First-principles data

## BiTeI, two-dimensional crystal, +1% in-plane biaxial strain
MACE-MPA-0 (machine-learned potential) results
ΔE vs. the undeformed cell: 1.083 meV atom⁻¹
avg. in-plane σ2D (tension > 0): 0.299 N/m

## SnGeS2 (Cm, No. 8), biaxial ε∥ = +0.75%, (001) plane
r2SCAN results
remark: doubtful: it relaxed to a cell whose proportions differ from the given one's by over 8%
mean biaxial stress (tension positive): 0.278 GPa